Calculated properties

Task: estimate the Boltzmann equation in r2SCAN+U result for VF₂ (#62) (temperature: 300).
Answer: mode-averaged phonon linewidth normalized by frequency at 300 K in r2SCAN with a Hubbard U correction 1.4 % and off-diagonal share of the phonon thermal conductivity at 300 K in an r2SCAN+U BTE calculation 5.00 %

Task: estimate the Boltzmann equation in r2SCAN+U result for orthorhombic MoCs₂O₄ (temperature: 300).
Answer: mode-averaged phonon linewidth normalized by frequency at 300 K in r2SCAN with a Hubbard U correction 69.1 %